Simulation summary

TlSb2O6 (P-31m), element: Tl by r²SCAN, with a core hole → mean E_B(Tl 4f7/2) with the core hole included 116.01 eV, largest Tl 4f7/2 core-level shift between any two sites 0.00 eV